Computed values

Formula & Case & Theory & Remark & Lower limit of log10 of the uptake rate on Mo(110) over that on fluorinated Si3N4 (250 °C) & Lower limit of log10 of the uptake rate on Mo(110) over that on fluorinated Si3N4 (400 °C) & Lower limit of log10 of the uptake rate on Mo(110) over that on fluorinated Si3N4 (550 °C) & Upper limit of log10 of the uptake rate on Mo(110) over that on fluorinated Si3N4 (250 °C) & Upper limit of log10 of the uptake rate on Mo(110) over that on fluorinated Si3N4 (400 °C) & Upper limit of log10 of the uptake rate on Mo(110) over that on fluorinated Si3N4 (550 °C) \\
\hline
bare Mo(110) versus amorphous Si3N4 with 4.3 F and 4.3 NH per nm² & initial uptake of MoCl5 after the inhibitor aniline (100 Pa; a layer with a one-molecule gap in each cell wherever it stays), at 10 Pa precursor & transition-state theory on r2SCAN+rVV10 (no better than guessing on published processes) & this method missed its lab check on sticking probabilities; first steps on ideal surfaces, not a film's selectivity; one patch of a glass that a learned potential made; the limits are for a further step that takes 1 s or no time; the slab has a lower form; this approach missed its lab check on selectivity; uptake on Mo(110) may be too high & 0.5 & 1.3 & 1.8 & 3.7 & 3.8 & 3.9 \\